Simulation summary

Crystal; Space group; Method; Remark; Energy of mixing ΔE_mix (reference states: PtSeO4 and PtSO4, both in space group Cmcm) [meV/atom]
O16Pt4SSe3; No. 44; r²SCAN; doubtful: the cell and its end members may not have kept one structure; 1.678
Pt2SeSO8; Amm2; mBEEF; doubtful: it includes the strain energy of another functional's geometry; 0.722